Calculated properties

r²SCAN+rVV10 run on Tl4Sc3PaTe8 (space group R-3m) finished: Tl 6s partial density of states at the Fermi level per eV per Tl atom = 0.003, Tl 6p partial density of states at the Fermi level per eV per Tl atom = 0.026, Sc 3d partial density of states at the Fermi level per eV per Sc atom = 0.55, Pa 6d partial density of states at the Fermi level per eV per Pa atom = 0.46, Pa 5f partial density of states at the Fermi level per eV per Pa atom = 0.91, Te 5s partial density of states at the Fermi level per eV per Te atom = 0.002
r²SCAN+U run on Ti3YBa2O8 (space group P4/mmm, #123) finished: Ba 5d partial density of states at the Fermi level per eV per Ba atom = 0.020, Y 4d partial density of states at the Fermi level per eV per Y atom = 0.11, Ti 3d partial density of states at the Fermi level per eV per Ti atom = 0.76, O 2p partial density of states at the Fermi level per eV per O atom = 0.051
r²SCAN run on Gd5Pd2O12 (space group C2/m) finished: Gd 5d partial density of states at the Fermi level per eV per Gd atom = 0.045, Gd 4f partial density of states at the Fermi level per eV per Gd atom = 0.097, Pd 4d partial density of states at the Fermi level per eV per Pd atom = 0.89, O 2p partial density of states at the Fermi level per eV per O atom = 0.51
r²SCAN run on Ca7Ge3N2 (space group Cmmm) finished: Ca 3d partial density of states at the Fermi level per eV per Ca atom = 0.077, Ge 4s partial density of states at the Fermi level per eV per Ge atom = 0.036, Ge 4p partial density of states at the Fermi level per eV per Ge atom = 0.35, N 2p partial density of states at the Fermi level per eV per N atom = 0.040
r²SCAN run on La2ScGe2 (space group Immm) finished: La 5d partial density of states at the Fermi level per eV per La atom = 0.57, La 4f partial density of states at the Fermi level per eV per La atom = 0.050, Sc 3d partial density of states at the Fermi level per eV per Sc atom = 0.55, Ge 4s partial density of states at the Fermi level per eV per Ge atom = 0.008, Ge 4p partial density of states at the Fermi level per eV per Ge atom = 0.11
r²SCAN run on Ni5NbTi6 (space group Cmmm, #65) finished: Ti 3d partial density of states at the Fermi level per eV per Ti atom = 1.03, Nb 4d partial density of states at the Fermi level per eV per Nb atom = 0.34, Ni 3d partial density of states at the Fermi level per eV per Ni atom = 0.55
r²SCAN run on Ga2Pt9Co (space group P4/mmm, #123) finished: Co 3d partial density of states at the Fermi level per eV per Co atom = 0.42, Pt 5d partial density of states at the Fermi level per eV per Pt atom = 0.79, Ga 4s partial density of states at the Fermi level per eV per Ga atom = 0.10, Ga 4p partial density of states at the Fermi level per eV per Ga atom = 0.094
r²SCAN run on RhCo4Ti (space group F-43m, #216) finished: Ti 3d partial density of states at the Fermi level per eV per Ti atom = 0.84, Co 3d partial density of states at the Fermi level per eV per Co atom = 0.64, Rh 4d partial density of states at the Fermi level per eV per Rh atom = 0.38
r²SCAN run on ZnPd4Ba2Sb3 (space group P-4m2, #115) finished: Ba 5d partial density of states at the Fermi level per eV per Ba atom = 0.51, Pd 4d partial density of states at the Fermi level per eV per Pd atom = 0.33, Zn 3d partial density of states at the Fermi level per eV per Zn atom = 0.005, Sb 5s partial density of states at the Fermi level per eV per Sb atom = 0.030, Sb 5p partial density of states at the Fermi level per eV per Sb atom = 0.60
r²SCAN run on Pd4Pt4Au (space group I4/mmm) finished: Pd 4d partial density of states at the Fermi level per eV per Pd atom = 1.31, Pt 5d partial density of states at the Fermi level per eV per Pt atom = 1.55, Au 5d partial density of states at the Fermi level per eV per Au atom = 0.45
r²SCAN run on Ga6Y5 (space group Cmmm, #65) finished: Y 4d partial density of states at the Fermi level per eV per Y atom = 0.76, Ga 4s partial density of states at the Fermi level per eV per Ga atom = 0.008, Ga 4p partial density of states at the Fermi level per eV per Ga atom = 0.22
r²SCAN run on Ti3Mn4Ga (space group P4/mmm) finished: Ti 3d partial density of states at the Fermi level per eV per Ti atom = 0.90, Mn 3d partial density of states at the Fermi level per eV per Mn atom = 0.78, Ga 4s partial density of states at the Fermi level per eV per Ga atom = 0.035, Ga 4p partial density of states at the Fermi level per eV per Ga atom = 0.28
r²SCAN run on TaCuSr2S5 (space group Cmc21, #36) finished: Sr 4d partial density of states at the Fermi level per eV per Sr atom = 0.013, Cu 3d partial density of states at the Fermi level per eV per Cu atom = 0.15, Ta 5d partial density of states at the Fermi level per eV per Ta atom = 0.23, S 3p partial density of states at the Fermi level per eV per S atom = 0.074
r²SCAN run on SrSbS3 (space group Pnma, #62) finished: Sr 4d partial density of states at the Fermi level per eV per Sr atom = 0.037, Sb 5s partial density of states at the Fermi level per eV per Sb atom = 0.26, Sb 5p partial density of states at the Fermi level per eV per Sb atom = 0.050, S 3p partial density of states at the Fermi level per eV per S atom = 0.28
r²SCAN run on Co2YAsN (space group Cmcm, #63) finished: Y 4d partial density of states at the Fermi level per eV per Y atom = 0.22, Co 3d partial density of states at the Fermi level per eV per Co atom = 0.92, As 4s partial density of states at the Fermi level per eV per As atom = 0.023, As 4p partial density of states at the Fermi level per eV per As atom = 0.20, N 2p partial density of states at the Fermi level per eV per N atom = 0.21
r²SCAN+rVV10 run on InSnSb (space group P3m1) finished: In 5s partial density of states at the Fermi level per eV per In atom = 0.095, In 5p partial density of states at the Fermi level per eV per In atom = 0.30, Sn 5s partial density of states at the Fermi level per eV per Sn atom = 0.077, Sn 5p partial density of states at the Fermi level per eV per Sn atom = 0.28, Sb 5s partial density of states at the Fermi level per eV per Sb atom = 0.041, Sb 5p partial density of states at the Fermi level per eV per Sb atom = 0.24
r²SCAN run on Sn3AuP2 (space group I4/mmm, #139) finished: Au 5d partial density of states at the Fermi level per eV per Au atom = 0.072, Sn 5s partial density of states at the Fermi level per eV per Sn atom = 0.12, Sn 5p partial density of states at the Fermi level per eV per Sn atom = 0.31, P 3p partial density of states at the Fermi level per eV per P atom = 0.39
r²SCAN run on InMg5Ba6 (space group Immm, #71) finished: Ba 5d partial density of states at the Fermi level per eV per Ba atom = 0.91, In 5s partial density of states at the Fermi level per eV per In atom = 0.032, In 5p partial density of states at the Fermi level per eV per In atom = 1.09
r²SCAN+rVV10 run on ZrInBa2S5 (space group Cmc21, #36) finished: Ba 5d partial density of states at the Fermi level per eV per Ba atom = 0.044, In 5s partial density of states at the Fermi level per eV per In atom = 0.17, In 5p partial density of states at the Fermi level per eV per In atom = 0.039, Zr 4d partial density of states at the Fermi level per eV per Zr atom = 0.82, S 3p partial density of states at the Fermi level per eV per S atom = 0.049
r²SCAN run on Y6C2NTe3 (space group C2/m, #12) finished: Y 4d partial density of states at the Fermi level per eV per Y atom = 0.45, C 2p partial density of states at the Fermi level per eV per C atom = 0.047, N 2p partial density of states at the Fermi level per eV per N atom = 0.031, Te 5s partial density of states at the Fermi level per eV per Te atom = 0.001, Te 5p partial density of states at the Fermi level per eV per Te atom = 0.059
r²SCAN run on CuPtZrMg (space group F-43m, #216) finished: Zr 4d partial density of states at the Fermi level per eV per Zr atom = 1.37, Pt 5d partial density of states at the Fermi level per eV per Pt atom = 0.23, Cu 3d partial density of states at the Fermi level per eV per Cu atom = 0.20
r²SCAN run on Cr4LaC4 (space group I4/m, #87) finished: La 5d partial density of states at the Fermi level per eV per La atom = 0.35, La 4f partial density of states at the Fermi level per eV per La atom = 0.071, Cr 3d partial density of states at the Fermi level per eV per Cr atom = 0.75, C 2p partial density of states at the Fermi level per eV per C atom = 0.075
r²SCAN run on Mo14NbSc (space group Cmmm, #65) finished: Sc 3d partial density of states at the Fermi level per eV per Sc atom = 0.28, Nb 4d partial density of states at the Fermi level per eV per Nb atom = 0.34, Mo 4d partial density of states at the Fermi level per eV per Mo atom = 0.43
r²SCAN run on Ir4BaGe6 (space group I-42m, #121) finished: Ba 5d partial density of states at the Fermi level per eV per Ba atom = 0.14, Ir 5d partial density of states at the Fermi level per eV per Ir atom = 0.18, Ge 4s partial density of states at the Fermi level per eV per Ge atom = 0.016, Ge 4p partial density of states at the Fermi level per eV per Ge atom = 0.17
r²SCAN run on Al2GaNi5 (space group Cmmm, #65) finished: Ni 3d partial density of states at the Fermi level per eV per Ni atom = 0.56, Ga 4s partial density of states at the Fermi level per eV per Ga atom = 0.040, Ga 4p partial density of states at the Fermi level per eV per Ga atom = 0.18, Al 3p partial density of states at the Fermi level per eV per Al atom = 0.30
r²SCAN run on YMg3Zn8 (space group R3m) finished: Y 4d partial density of states at the Fermi level per eV per Y atom = 0.94, Zn 3d partial density of states at the Fermi level per eV per Zn atom = 0.008
r²SCAN run on Mn4CeS8 (space group R-3m, #166) finished: Ce 5d partial density of states at the Fermi level per eV per Ce atom = 0.12, Ce 4f partial density of states at the Fermi level per eV per Ce atom = 0.81, Mn 3d partial density of states at the Fermi level per eV per Mn atom = 0.45, S 3p partial density of states at the Fermi level per eV per S atom = 0.32
r²SCAN run on ZrTa2Al (space group P4mm) finished: Zr 4d partial density of states at the Fermi level per eV per Zr atom = 0.72, Ta 5d partial density of states at the Fermi level per eV per Ta atom = 0.71, Al 3p partial density of states at the Fermi level per eV per Al atom = 0.39
r²SCAN run on ScTi4Rh5 (space group P4/mmm) finished: Sc 3d partial density of states at the Fermi level per eV per Sc atom = 0.43, Ti 3d partial density of states at the Fermi level per eV per Ti atom = 1.46, Rh 4d partial density of states at the Fermi level per eV per Rh atom = 0.63
r²SCAN run on TiV2Cu (space group P4mm) finished: Ti 3d partial density of states at the Fermi level per eV per Ti atom = 0.98, V 3d partial density of states at the Fermi level per eV per V atom = 1.03, Cu 3d partial density of states at the Fermi level per eV per Cu atom = 0.19
r²SCAN run on Sc5Sb4Se (space group Immm, #71) finished: Sc 3d partial density of states at the Fermi level per eV per Sc atom = 0.43, Sb 5s partial density of states at the Fermi level per eV per Sb atom = 0.002, Sb 5p partial density of states at the Fermi level per eV per Sb atom = 0.075, Se 4p partial density of states at the Fermi level per eV per Se atom = 0.033
r²SCAN run on InNi4Y (space group F-43m, #216) finished: Y 4d partial density of states at the Fermi level per eV per Y atom = 0.23, Ni 3d partial density of states at the Fermi level per eV per Ni atom = 0.75, In 5s partial density of states at the Fermi level per eV per In atom = 0.052, In 5p partial density of states at the Fermi level per eV per In atom = 0.36